DFT results

Calculations on the aqueous cleavage of the Ga-As bond of Ga(OH)2(H2O)-AsH2 (a cluster model of GaAs) by acid hydrolysis with H3O⁺ (6 further explicit waters, etchant at 1 mol/L, hydrolysis) with LC-ωPBE-D3(BJ)/SMD//B3LYP-D4 (remark: this method missed its lab check; the metal has fewer neighbors than in many solids, so may react far more easily than its film; the metal may hold too few waters; ωB97M-V's barriers on metals are below measured ones) yield a Gibbs energy barrier at 25 °C (largest rise from the reactants or any minimum reached first) of 67.3 kJ/mol and a log10 of the Eyring rate per bond in s⁻¹ (25 °C, 1 mol/L of etchant) of 1.0.

With B2GP-PLYP-D3(BJ)//ωB97X-D3(BJ), we obtain for the GeH3 + OH dissociation channel of the isolated GeH3(OH) molecule (remark: not checked against measurements) a bond dissociation energy at 0 K of 4.24 eV.

With rev-vdW-DF2, we obtain for SiFCH3 adsorbed on Ir(111) a net Bader charge on the adsorbate of 0.82 e, a work function change on adsorption (one adsorbate per 1.03 nm²) of -0.25 eV and a highest harmonic wavenumber of the adsorbate of 3018 cm-1.

Calculations on a substitutional phosphorus impurity at the nitrogen site in c-BN with r2SCAN meta-GGA (remark: may be far off, from a poor partition) yield a Bader charge of the P atom (defect charge +1) of -1.39 e and a Bader charge of the P atom (defect charge 0) of -1.65 e.

Calculations on the reaction MoN(CO)2* → Mo(CO)2* + N* on Mo(110) with rev-vdW-DF2 (remark: this method puts whole depositions too far uphill) yield a reaction energy (each species adsorbed separately) of 0.22 eV.

With HSE06 ΔSCF, we obtain for an O atom (bonded to 1 Si at 1.71 Å and 3 Hf at 2.27 to 2.33 Å; 2.0 Å into the amorphous HfO2 from the SiO2/HfO2 interface nearest the channel's upper face) in a stack of HfO2/SiO2/Si(001) (remark: atoms' shifts narrowly missed their lab check; one small model of the interface; includes this model's interface dipole) a core-level O 1s binding-energy shift (relative to the mean line inside the amorphous SiO2 on the channel's upper face) of -0.22 eV.

Calculations on tetragonal (P42/nmc) HfO2 with Y on 6.25% of the cation sites and compensating vacancies on 1.56% of the O sites (clamped to the polar phase's (001) plane at +1% biaxial strain, in its own lowest orientation, one quasi-random Hf30Y2O63 cell) with DFT (PBEsol) (remark: not checked against measurements; the tetragonal cell is distorted, and is tetragonal only on average) yield a calculated band gap (counting any defect levels) of 4.25 eV.

With DFT (PBEsol), we obtain for Mg and Nb co-doped wurtzite GaN (8.33% and 4.17% of cation sites, respectively) (zero external stress, random alloy modelled by one Ga42Mg4Nb2N48 SQS) (remark: not checked against measurements) a longitudinal sound speed along c at open circuit of 7.67 km/s.

With HSE06 on r²SCAN geometries (VASP), we obtain for substitutional Te on the P site at the (111) intrinsic stacking fault in InP (#216) (charge state +1, relative to its bulk site on the lower-energy side of the polar fault) (remark: not checked against measurements; uncertain by about 0.005 eV from the potential step across the fault) a site energy (0.4 Å from the fault's middle towards the anion face, in hexagonal stacking) of 0.010 eV and a site energy (3.0 Å from the fault's middle towards the cation face, in hexagonal stacking) of -0.007 eV.

Calculations on a Ga atom (bonded to 4 O at 1.83 to 1.88 Å) (the higher in coupling of 2 such) in amorphous In-Ga oxide (In:Ga = 1:5) (defect-free, quenched sample 1) with r²SCAN with semicore states (remark: such values missed their lab check; a learned potential made the glass) yield a quadrupole coupling C_Q of ⁷¹Ga of 24.7 MHz.

With rev-vdW-DF2//r²SCAN+rVV10, we obtain for the reaction HfCp(NMe2)3 → Hf(C5H5)(NMe2)2* + NMe2* (HfCp(NMe2)3 = (cyclopentadienyl)tris(dimethylamido)hafnium) at a full inhibitor layer of HCOOH (bound by HCOOH → CHO2* + ½ H2; 7.6 per nm²), less one molecule per cell, on clean Ru(0001) surface (lateral cell area: 1.57 nm²) (remark: not checked against measurements; the inhibitors move aside, over an unknown barrier) a reaction energy (from the separated reactants to the adsorbed products) of -0.58 eV.

Calculations on NH2 on the (111) surface of rhodium with optB88-vdW//rev-vdW-DF2 (remark: the same calculation in rev-vdW-DF2 missed its lab check) yield a formation energy (against NH3(g) and H2(g)) of -0.48 eV.

Calculations on the etch step (*O)SiF3 + F(g) → *O• + SiF4(g) (F• breaking the last Si-O back bond, from the Si side; once the site has reacted with 2 HF) on SiO2(101) (α-cristobalite) with 4.9 F nm⁻² (lateral cell area of 1.63 nm²) with r²SCAN+rVV10 yield a Si-F distance at the transition state (a bond that the reaction forms) of 2.04 Å, a Si-O distance at the transition state (a bond that the reaction breaks) of 1.63 Å and a lower bound on the transition state's imaginary frequency of 248 cm-1.

Calculations on Cl_O in amorphous In-Ga-Zn-O (In:Ga:Zn = 2:1:1) (O site, pre-defect nearest-neighbor distances 1.86 Å (Ga), 1.88 Å (Ga), 2.10 Å (Zn), 2.14 Å (In)) with HISS (remark: a learned potential made the glass; not checked against measurements; one site in one model) yield a reaction energy of filling the O vacancy (negative if favourable) (from ½Cl2, charge 0 when empty and +1 when filled, Fermi level at the conduction band minimum) of -1.35 eV and a reaction energy of filling the O vacancy (negative if favourable) (from ½Cl2, charge +2 when empty and +1 when filled, Fermi level at the conduction band minimum) of -2.29 eV.

Calculations on the gas-phase reaction CrBr4 → CrBr3 + Br with ωB97M-V//PBE0-D3(BJ) (remark: unsure, as CCSD(T) disagrees) yield a bond dissociation enthalpy at 298 K of 153.4 kJ/mol, a Gibbs energy of reaction at 298 K and 1 bar of 109 kJ/mol, a Gibbs energy of reaction at 500 K and 1 bar of 78 kJ/mol and a Gibbs energy of reaction at 700 K and 1 bar of 48 kJ/mol.

Calculations on the reaction Si-N + H2O → Si-OH + H-N of one molecule with one Si-N bond in a-Si4O5N2 (single site selected for low E_TS, d(Si–N) = 1.75 Å, attacked Si bonded to 2 O + 2 N, leaving N to 3 Si, ∠Si–N–Si = 115° and 129° from this bond) with PBE0-D3(BJ) on r²SCAN+rVV10 geometries (remark: not checked against measurements; a learned potential made the glass) yield an energy of the molecule beside the bond before it reacts (relative to the free gas and the empty glass) of -0.57 eV.